Calculated properties

Ga3SeTe2, Sb_Te (site 4 of 4) in a sheet, 25% Sb doping; DFT (PBEsol) (remark: doubtful); vacuum work function 5.01 eV
AuLi2P [P63/mmc], (0001) slab, film thickness 7.8 Å; DFT (PBE); vacuum work function 1.81 eV
AgCuSn [I4/mmm], (001) surface, 6.4 Å film; DFT (PBE); vacuum work function 4.00 eV
NiPtSi2 [Pmc21], (010) slab, film thickness 17.6 Å; DFT (PBE); vacuum work function 4.70 eV